Compound, Space group, Functional, Result
Nb2RuPt, P4/mmm, LDA, density of states within about 0.2 eV of the Fermi level 0.764 states/eV per atom; mean Fermi velocity 4.522 10⁵ m/s
Fe2CoNi, I-4m2, PBEsol, density of states within about 0.2 eV of the Fermi level 0.821 states/eV per atom; mean Fermi velocity 2.997 10⁵ m/s; spin polarisation near the Fermi level -55.68 %; largest spin moment on one atom 2.603 μB